Calculated properties

* strontium gallate (space group P2$_{1}$/c): r²SCAN first-neighbor distance r(Ga–O) 1.82 Å, first-neighbor distance r(Sr–O) 2.41 Å
* AlSe (space group P63/mmc): r2SCAN+rVV10 first-neighbor distance r(Al–Se) 2.45 Å
* Eu2H3Br (space group P-3m1): r²SCAN first-neighbor distance r(Eu–H) 2.36 Å, smallest hydrogen–hydrogen separation d$_{min}$ 2.57 Å, first-neighbor distance r(Eu–Br) 3.21 Å
* barium monoxide (space group P6$_{3}$/mmc): r²SCAN first-neighbor distance r(Ba–O) 2.75 Å
* AgSO4·H2O (space group P-1): r2SCAN+rVV10 first-neighbor distance r(H–O) 0.99 Å, first-neighbor distance r(S–O) 1.46 Å, first-neighbor distance r(Ag–O) 2.14 Å
* Ni$_{4}$ZnO$_{8}$ (space group R$\bar{3}$m): r2SCAN+U first-neighbor distance r(Ni–O) 1.87 Å, first-neighbor distance r(Zn–O) 2.10 Å
* BaFeIrO6 (space group P312): r2SCAN+U first-neighbor distance r(Ir–O) 1.90 Å, first-neighbor distance r(Fe–O) 1.99 Å, first-neighbor distance r(Ba–O) 2.70 Å
* magnesium ditantalate (space group Pbcn): r²SCAN first-neighbor distance r(Ta–O) 1.81 Å, first-neighbor distance r(Mg–O) 2.07 Å